Simulation summary

monoclinic TaMo3Si2Ge6 (Pm)
functional: r²SCAN
a-axis lattice constant: 6.331 angstrom
unit-cell parameter b: 3.421 angstrom
lattice constant c: 8.622 angstrom

cubic ZrV4Mo (F-43m), tantalum on the vanadium site, 1/16 substitution
functional: r²SCAN
a-axis lattice constant: 7.188 angstrom
⟨dNN⟩ (dopant site, 6-fold coordination): 2.617 angstrom
relative change in mean atomic volume: 1.519 %

W3MoSe3Te5 (Cm)
functional: r2SCAN+rVV10
a-axis lattice constant: 28.49 angstrom
unit-cell parameter b: 3.447 angstrom
lattice constant c: 5.971 angstrom

orthorhombic GaBP2 (Pmc21), germanium on the phosphorus site (site 2 of 2), 1/16 substitution
functional: r²SCAN
a-axis lattice constant: 3.435 angstrom
unit-cell parameter b: 6.225 angstrom
lattice constant c: 5.859 angstrom
⟨dNN⟩ (dopant site, 2-fold coordination): 2.075 angstrom
relative change in mean atomic volume: 0.360 %

monoclinic CdGaBiTe (Cm)
functional: r²SCAN
a-axis lattice constant: 7.862 angstrom
unit-cell parameter b: 4.538 angstrom
lattice constant c: 7.973 angstrom
mass per unit volume: 6.413 g/cm³
average distance from each atom to its closest neighbor: 2.743 angstrom
average distance from Ga to its 4 nearest neighbors: 2.743 angstrom

triclinic SnTiO3 (P-1), vanadium on the titanium site, 1/6 substitution
functional: r2SCAN+rVV10
a-axis lattice constant: 5.033 angstrom
unit-cell parameter b: 5.051 angstrom
lattice constant c: 7.433 angstrom
⟨dNN⟩ (dopant site, 6-fold coordination): 1.930 angstrom
relative change in mean atomic volume: -0.620 %

tetragonal Co5Sn7 (I4mm)
functional: r²SCAN
a-axis lattice constant: 8.213 angstrom
lattice constant c: 6.201 angstrom

cubic RhPtCuAl (F-43m), manganese on the copper site, 1/8 substitution
functional: r²SCAN
a-axis lattice constant: 5.983 angstrom
⟨dNN⟩ (dopant site, 8-fold coordination): 2.600 angstrom
relative change in mean atomic volume: 0.678 %

Sr2NiCuSb2 (P-6m2), Fe substituting for Ni, 1 in 4
functional: r²SCAN
a-axis lattice constant: 4.436 angstrom
lattice constant c: 9.155 angstrom
⟨dNN⟩ (dopant site, 3-fold coordination): 2.607 angstrom
relative change in mean atomic volume: 0.972 %

zinc-blende ZnSe, carbon on the selenium site, 25% C doping
functional: r²SCAN
a-axis lattice constant: 5.388 angstrom
⟨dNN⟩ (dopant site, 4-fold coordination): 1.998 angstrom
relative change in mean atomic volume: -13.99 %

tetragonal VMn2Al5 (I4/mmm), rhenium on the manganese site, 1/8 substitution
functional: GGA-PBEsol
a-axis lattice constant: 3.823 angstrom
lattice constant c: 15.07 angstrom
⟨dNN⟩ (dopant site, 12-fold coordination): 2.649 angstrom
relative change in mean atomic volume: 1.257 %

orthorhombic Hf2TaMoSi2 (Pmc21), zirconium on the tantalum site, 1/4 substitution
functional: r²SCAN
a-axis lattice constant: 3.550 angstrom
unit-cell parameter b: 8.345 angstrom
lattice constant c: 6.954 angstrom
⟨dNN⟩ (dopant site, 6-fold coordination): 2.708 angstrom
relative change in mean atomic volume: 1.291 %

orthorhombic SnSSe (I212121)
functional: HSE06
a-axis lattice constant: 6.049 angstrom
unit-cell parameter b: 6.271 angstrom
lattice constant c: 10.05 angstrom

orthorhombic Cu2ZnSiS2Se2 (Fmm2), boron on the silicon site, 1/4 substitution
functional: r²SCAN
a-axis lattice constant: 7.431 angstrom
unit-cell parameter b: 7.595 angstrom
lattice constant c: 10.77 angstrom
⟨dNN⟩ (dopant site, 4-fold coordination): 2.029 angstrom
relative change in mean atomic volume: -2.381 %

Hf3Zr2C2N3 (C2/m), Bi substituting for Hf (next to 3 C and 3 N), 1 in 9
functional: r²SCAN
a-axis lattice constant: 5.684 angstrom
unit-cell parameter b: 3.283 angstrom
lattice constant c: 13.52 angstrom
⟨dNN⟩ (dopant site, 6-fold coordination): 2.466 angstrom
relative change in mean atomic volume: 2.695 %

cubic Bi12SnO20 (I23)
functional: r²SCAN
a-axis lattice constant: 10.26 angstrom

monoclinic BaBiBO4 (C2/m)
functional: HSE06
a-axis lattice constant: 5.153 angstrom
unit-cell parameter b: 6.580 angstrom
lattice constant c: 7.142 angstrom

triclinic Hf5In2 (P-1)
functional: GGA-PBEsol
a-axis lattice constant: 3.104 angstrom
unit-cell parameter b: 6.996 angstrom
lattice constant c: 7.641 angstrom

tetragonal Ti2NbRu3 (P4/mmm), palladium on the ruthenium site (site 3 of 4), 8.33% Pd doping
functional: r²SCAN
a-axis lattice constant: 3.069 angstrom
lattice constant c: 19.04 angstrom
⟨dNN⟩ (dopant site, 8-fold coordination): 2.691 angstrom
relative change in mean atomic volume: 0.664 %

trigonal MgCd2S3 (P3m1)
functional: r²SCAN
a-axis lattice constant: 4.118 angstrom
lattice constant c: 20.02 angstrom

trigonal NbMo2Se2Te4 (P3m1)
functional: r2SCAN+rVV10
a-axis lattice constant: 3.513 angstrom
lattice constant c: 21.20 angstrom

hexagonal Ho3CuSiS7 (P63)
functional: GGA-PBEsol
a-axis lattice constant: 9.764 angstrom
lattice constant c: 5.586 angstrom
experiment: a = 9.81 Å (hexagonal)

Mg2Pb4S3Se3 (P1)
functional: r²SCAN
a-axis lattice constant: 4.106 angstrom
unit-cell parameter b: 7.077 angstrom
lattice constant c: 11.09 angstrom

Ti10CuSb5 (C2), W substituting for Ti (6-fold site), 1 in 20
functional: r²SCAN
a-axis lattice constant: 11.67 angstrom
unit-cell parameter b: 10.45 angstrom
lattice constant c: 5.224 angstrom
⟨dNN⟩ (dopant site, 6-fold coordination): 2.710 angstrom
relative change in mean atomic volume: -0.386 %